Formula	Space group	System	Method	Remark	Result
orthorhombic Cu₃PS₄ (copper(I) tetrathiophosphate)	Pmn2₁, #31	on the r2SCAN structure	G0W0 and the Wannier-Mott model, for the lowest exciton, which may be dark or indirect	with the binding by the Wannier–Mott model	calculated optical band gap energy 2.19 eV
film of tetragonal BiOCl(001) on hexagonal WS₂(0001)	-	-	r2SCAN+rVV10 with HSE06 band edges	this method missed its lab check	conduction band step from the substrate to the film -1.06 eV
monoclinic CaLa₅Bi₆	C2/m, #12	-	r2SCAN+rVV10	-	DOS at E_F with SOC 0.31 per eV per atom
orthorhombic Ba₄PS₂	Cmcm, #63	-	r2SCAN+rVV10	-	volume 35.7 Å³ per atom